Simulation summary

| formula | case | theory | remark | log10 of the net rate per site in s⁻¹ at 150 °C, ignoring competing reactions | log10 of the net rate per site in s⁻¹ at 250 °C, ignoring competing reactions | log10 of the net rate per site in s⁻¹ at 350 °C, ignoring competing reactions |
|---|---|---|---|---|---|---|
| a-Al2O3 with a surface OH coverage of 7.2 per nm² | reaction [C3H7O]* + Mo(CO)6 → [C3H7O]Mo(CO)5* + CO at a full inhibitor layer of isopropanol (bound by iPrOH + OH* → C3H7O* + H2O; 3.6 per nm²), less one molecule per cell,, 1.11 nm² surface unit cell, gas-phase pressure of 10 Pa | transition-state theory on rev-vdW-DF2//r²SCAN+rVV10 | not checked against measurements; one patch of a glass that a learned potential made; the slab has a lower form; with estimated vibrations | -11.7 | -9.5 | -8.0 |
| a-SiO2 with a surface OH coverage of 4.1 per nm² | reaction O-H* + HfCp(OMe)3 → O-Hf(C5H5)(OMe)2* + MeOH (HfCp(OMe)3 = (cyclopentadienyl)trimethoxohafnium) at a full inhibitor layer of bis(dimethylamino)dimethylsilane (bound by SiMe2(NMe2)2 + H* → SiC4H12N* + C2H7N; 2.1 per nm²), 1.45 nm² surface unit cell, gas-phase pressure of 10 Pa | transition-state theory on rev-vdW-DF2//r²SCAN+rVV10 | not checked against measurements; one patch of a glass that a learned potential made; the slab has a lower form; with estimated vibrations | -8.6 | -8.1 | -7.8 |